compound & space group & functional & crystal density [g/cm³] & energy above the convex hull of competing phases [meV/atom] & energy of cohesion [eV per atom] & density of states at the Fermi level [per eV per atom] \\
\hline
Ca₂Pt & Pnnm & DFT-PBE & 4.79 & 77 & 3.81 & 0.26 \\